Ga₂AsP in Cm, #8 was studied in SCAN (remark: doubtful: it includes the strain energy of another functional's geometry), where its alloy formation enthalpy from the P63mc parent compounds GaAs and GaP equals 7.338 meV/atom. Within PET-OMat-S (machine-learned potential), Cu₃Mg₂S₄Te in R3m, #160 (-1.5% uniaxial deformation along [0001]) is found to have a minimum optical phonon frequency ω_min at the Γ point (imaginary modes negative) of 18.94 1/cm. Nb₃HfC₂P₂ in P3m1, #156 was studied in PBEsol, where its minimum optical phonon frequency ω_min at the Γ point (imaginary modes negative) equals 114.0 1/cm. Zr2SSe2Te in Cm (-0.5% uniaxial strain along [010]) was studied in rVV10, where its density of states N(E) averaged over approximately EF ± 0.2 eV equals 0.114 states/eV per atom, its strain energy per atom equals 0.212 meV/atom and its uniaxial stress (+ tensile, − compressive) equals -0.410 GPa.